Computed values

HfZrO4 (Pc), F on O's site next to Ta on Hf's site, polar orthorhombic phase, Hf and Zr in alternate (001) planes, charge -2, on the O site with 2 Hf at 2.13 to 2.25 Å and 2 Zr at 2.13 to 2.26 Å, atom: Hf with 6 O at 2.05 to 2.21 Å and 1 F at 2.18 Å, 2.2 Å from the defect
functional: r2SCAN ΔSCF
remark: such values missed their lab check, which had only other elements; the frozen core may make Hf's shifts 10 to 20% too large
initial-state part of the Hf 4f shift (relative to the perfect crystal): -0.13 eV